{"compound": "tetragonal Mg2SnO4", "space_group": "No. 91", "system": "T = 600 K", "method": "DFT-r2SCAN", "median free path of the heat carriers [nm]": 80, "median group velocity of heat-carrying phonons [km/s]": 3.9, "median heat-carrier lifetime [ps]": 14}
{"compound": "hexagonal Rb6MgS4", "space_group": "No. 186", "system": "T = 300 K", "method": "r2SCAN+rVV10", "median free path of the heat carriers [nm]": 38, "median group velocity of heat-carrying phonons [km/s]": 1.7, "median heat-carrier lifetime [ps]": 17}
{"compound": "langasite-type Sr3Ga3TaSi2O14", "system": "T = 300 K", "method": "DFT-r2SCAN", "median free path of the heat carriers [nm]": 12, "median group velocity of heat-carrying phonons [km/s]": 2.5, "median heat-carrier lifetime [ps]": 6.0}
{"compound": "monoclinic BaBe(PO4)F", "space_group": "No. 9", "system": "T = 300 K", "method": "DFT-r2SCAN", "median free path of the heat carriers [nm]": 8.6, "median group velocity of heat-carrying phonons [km/s]": 2.2, "median heat-carrier lifetime [ps]": 4.4}
{"compound": "CuAu-type In0.5Ga0.5P", "system": "T = 600 K", "method": "DFT-r2SCAN", "median free path of the heat carriers [nm]": 200, "median group velocity of heat-carrying phonons [km/s]": 2.6, "median heat-carrier lifetime [ps]": 74}
{"compound": "orthorhombic Cs2Ag2HfS4", "space_group": "No. 21", "system": "T = 300 K", "method": "r2SCAN+rVV10", "median free path of the heat carriers [nm]": 8.8, "median group velocity of heat-carrying phonons [km/s]": 1.5, "median heat-carrier lifetime [ps]": 6.3}
{"compound": "tetragonal MgGaAlS4", "space_group": "No. 82", "system": "T = 300 K", "method": "DFT-r2SCAN", "median free path of the heat carriers [nm]": 97, "median group velocity of heat-carrying phonons [km/s]": 3.0, "median heat-carrier lifetime [ps]": 29}
{"compound": "TaMnCoGa", "space_group": "F-43m", "system": "at 600 K", "method": "DFT-r2SCAN", "median free path of the heat carriers [nm]": 25, "median group velocity of heat-carrying phonons [km/s]": 2.9, "median heat-carrier lifetime [ps]": 7.1}
{"compound": "Mg2FePtO6", "space_group": "R3", "system": "at 300 K", "method": "r2SCAN+U", "median free path of the heat carriers [nm]": 62, "median group velocity of heat-carrying phonons [km/s]": 3.4, "median heat-carrier lifetime [ps]": 15}
{"compound": "triclinic CeHf7O16", "space_group": "No. 1", "system": "T = 600 K", "method": "DFT-r2SCAN", "median free path of the heat carriers [nm]": 23, "median group velocity of heat-carrying phonons [km/s]": 2.9, "median heat-carrier lifetime [ps]": 7.4}
{"compound": "trigonal MnFeGe", "space_group": "No. 164", "system": "T = 300 K", "method": "DFT-r2SCAN", "median free path of the heat carriers [nm]": 7.6, "median group velocity of heat-carrying phonons [km/s]": 2.6, "median heat-carrier lifetime [ps]": 2.8}
{"compound": "tetragonal RbLiS", "space_group": "No. 129", "system": "T = 300 K", "method": "DFT-r2SCAN", "median free path of the heat carriers [nm]": 41, "median group velocity of heat-carrying phonons [km/s]": 2.2, "median heat-carrier lifetime [ps]": 16}
{"compound": "rhombohedral Ca3ZnMnO6", "space_group": "No. 167", "system": "T = 600 K", "method": "r2SCAN+U", "median free path of the heat carriers [nm]": 5.4, "median group velocity of heat-carrying phonons [km/s]": 3.5, "median heat-carrier lifetime [ps]": 1.4}
{"compound": "O3-NaRhO2", "space_group": "No. 166", "system": "T = 300 K", "method": "DFT-r2SCAN", "median free path of the heat carriers [nm]": 72, "median group velocity of heat-carrying phonons [km/s]": 3.8, "median heat-carrier lifetime [ps]": 18}
{"compound": "monoclinic Ba2Bi2Si4O13", "space_group": "No. 15", "system": "T = 300 K", "method": "DFT-r2SCAN", "median free path of the heat carriers [nm]": 18, "median group velocity of heat-carrying phonons [km/s]": 2.1, "median heat-carrier lifetime [ps]": 8.1}
{"compound": "cubic MoSI", "space_group": "No. 216", "system": "T = 300 K", "method": "DFT-r2SCAN", "median free path of the heat carriers [nm]": 44, "median group velocity of heat-carrying phonons [km/s]": 2.3, "median heat-carrier lifetime [ps]": 19}
{"compound": "Gd3NiAlS7", "space_group": "P63", "system": "at 300 K", "method": "DFT-r2SCAN", "median free path of the heat carriers [nm]": 38, "median group velocity of heat-carrying phonons [km/s]": 2.2, "median heat-carrier lifetime [ps]": 17}
{"compound": "monoclinic Pb2O3", "space_group": "No. 14", "system": "T = 600 K", "method": "DFT-r2SCAN", "median free path of the heat carriers [nm]": 7.5, "median group velocity of heat-carrying phonons [km/s]": 1.6, "median heat-carrier lifetime [ps]": 4.4}
{"compound": "Hf3Ni4Bi2Sb2", "space_group": "I-42m", "system": "at 600 K", "method": "DFT-r2SCAN", "median free path of the heat carriers [nm]": 60, "median group velocity of heat-carrying phonons [km/s]": 2.2, "median heat-carrier lifetime [ps]": 23}
{"compound": "monoclinic Bi2Se3", "space_group": "No. 11", "system": "T = 300 K", "method": "r2SCAN+rVV10", "median free path of the heat carriers [nm]": 30, "median group velocity of heat-carrying phonons [km/s]": 1.3, "median heat-carrier lifetime [ps]": 20}
{"compound": "Co2FeS4", "space_group": "Fd-3m", "system": "at 300 K", "method": "DFT-r2SCAN", "median free path of the heat carriers [nm]": 74, "median group velocity of heat-carrying phonons [km/s]": 3.2, "median heat-carrier lifetime [ps]": 21}
{"compound": "orthorhombic YCuO3", "space_group": "No. 62", "system": "T = 300 K", "method": "DFT-r2SCAN", "median free path of the heat carriers [nm]": 30, "median group velocity of heat-carrying phonons [km/s]": 3.1, "median heat-carrier lifetime [ps]": 8.9}
{"compound": "orthorhombic BaSi6ON8", "space_group": "No. 44", "system": "T = 300 K", "method": "DFT-r2SCAN", "median free path of the heat carriers [nm]": 23, "median group velocity of heat-carrying phonons [km/s]": 3.8, "median heat-carrier lifetime [ps]": 6.1}
{"compound": "tetragonal AgZn2BO4", "space_group": "No. 121", "system": "T = 600 K", "method": "DFT-r2SCAN", "median free path of the heat carriers [nm]": 15, "median group velocity of heat-carrying phonons [km/s]": 2.4, "median heat-carrier lifetime [ps]": 6.1}